Gd3NpO4Br4 [Amm2]
functional: r2SCAN+rVV10
out-of-plane distance between a layer's outermost nuclei: 5.63 Å
strain ε of the layer when freed from the bulk: -0.9 %